Computed values

formula	space group	functional	remark	ΔE_mix vs. Cmmm Pd3Cu5 and Cmmm Pd3Au5 [meV per atom]
Pd3Cu3Au2	Cmmm	PET-OMAD-S (machine-learned potential)	doubtful: the cell and its end members may not have kept one structure	-10.98